Simulation summary

Task: estimate the rev-vdW-DF2 result for the reaction Ti(CH3)2Cp2* → Ti(CH3)Cp2* + CH3* on Si-terminated C54-TiSi2(111) precovered with 3.9 N(CH3)2 per nm² (1.82 nm² cell) (remark: the search may have missed a lower arrangement of the layer).
Answer: Ti-C distance in the transition state (breaking bond) 2.58 Å, magnitude of the transition state's imaginary frequency (rigid slab) 487 cm-1, net Bader charge on the adsorbate in the transition state -0.16 e and zero-point correction to the forward barrier -0.01 eV